{"compound": "InAlAs2(001)–WSi2 interface", "method": "r²SCAN with HSE06 band edges", "remark": "this method failed a lab check: a barrier's change between two contacts on one III–V crystal; this method failed a lab check: a barrier's change between two nitrides or other such compounds on Si or Ge", "electron injection barrier [eV]": 0.691, "hole injection barrier [eV]": 0.669}
{"compound": "TiSi(001) on Ru7B3(0001)", "method": "r²SCAN+rVV10", "separation work [J m⁻²]": 5.18, "minimum atom–atom distance between film and substrate [Å]": 2.29, "contact potential difference Φ(TiSi) − Φ(Ru7B3) [eV]": -0.720}
{"compound": "P63/mmc BN(0001) on Fm-3m CeO2(111)", "method": "r²SCAN+rVV10", "separation work [J m⁻²]": 0.377, "minimum atom–atom distance between film and substrate [Å]": 1.55, "interface dipole potential [eV]": 0.739}
{"compound": "PtTe2 monolayer/PdTe2 interface", "method": "r²SCAN+rVV10", "work of adhesion W_adh for rigid separation [J m⁻²]": 0.435, "vertical separation dz at the interface [Å]": 2.86, "contact work function [eV]": 4.83, "change in vacuum level upon adsorption of the 2D material [eV]": -0.318}